HSE predicts that a (010)-oriented orthorhombic In₃Al₂N₂P₃ surface (#44) (d_slab = 7.7 Å) has a mean nearest-neighbour (NN) spacing of 2.215 angstrom, a z_max − z_min of the slab's atomic positions of 7.068 angstrom and a separation of the closest pair of atoms of 1.943 angstrom. MACE-MPA-0 (machine-learned potential) gives Ag substituting for Nb in rock-salt NbC (Fm-3m) (1 in 16) an energy of substitution of 5.0 eV. AM05 gives the I(Te) defect in orthorhombic Y₃SnTe₂ (#71) (dopant: I, 25%) a DOS near EF (about ±0.4 eV) of 0.433 states/eV per atom. HSE03 predicts that a (110)-oriented cubic ScZrRuFe surface (#216) (d_slab = 4.5 Å) (remark: doubtful: it includes the strain energy of another functional's geometry) has a specific surface energy of 1.6 J/m². r²SCAN gives the (10-10) surface of TiCu2Al (P63/mmc) (3.5 Å film) a DOS near EF (about ±0.2 eV) of 1.040 states/eV per atom. HSE12s predicts that the Hf(La) defect (16-fold site) in monoclinic La₃Ir₇Pt₂ (#12) (1 of 9 replaced) has a DOS near EF (about ±0.4 eV) of 0.552 states/eV per atom. r²SCAN predicts that a (110)-oriented monoclinic Ir₃Se₂Te₄ surface (#12) (d_slab = 7.7 Å) has a mean nearest-neighbour (NN) spacing of 2.484 angstrom, a z_max − z_min of the slab's atomic positions of 7.332 angstrom and a separation of the closest pair of atoms of 2.332 angstrom. r²SCAN predicts that the Pt(Ru) defect (site 1 of 2) in nine-layer rhombohedral BaRuO₃ (1 of 6 replaced) has a DOS near EF (about ±0.4 eV) of 0.562 states/eV per atom. MACE-MPA-0+D3(BJ) (machine-learned potential) gives a 2D sheet of monoclinic RuInI₆ (#5) (1-layer slab) an enthalpy of formation of -0.6 eV atom⁻¹. HSE predicts that a (100)-oriented tetragonal GdAu₂Si₂ surface (#139) (d_slab = 4.2 Å) (remark: doubtful: it includes the strain energy of another functional's geometry) has a specific surface energy of 1.2 J/m². PET-MAD-S 1.6 (machine-learned potential) gives a neutral Ca-on-Pt antisite (next to 3 Ca, 2 Ga and 4 Sn) in Ca2Pt2GaSn3 (Cm) (32-atom cell, from the pure elements) a ΔEf of 2.9 eV. r²SCAN gives the Si(S) defect in hawleyite (CdS) (1 of 16 replaced) an energy of substitution of 4.6 eV.